Computed values

Calculations on Hf$_3$In$_2$O$_9$ (C2, monoclinic) (carriers: electrons) with HSE06 yield an effective mass m* of electrons along the axis of smallest mass from the HSE06 hybrid functional of 0.37 m0, an effective mass m* of electrons along the axis of largest mass from the HSE06 hybrid functional of 0.60 m0, an assured electron density-of-states effective mass (HSE06) of 0.45 m0, a N$_v$*K* (electrons, HSE06) of 1, an assured Fermi surface complexity factor for electrons from HSE06 of 1 and a smallest HSE06 direct gap between the first and second conduction bands near the band edge of 1.71 eV.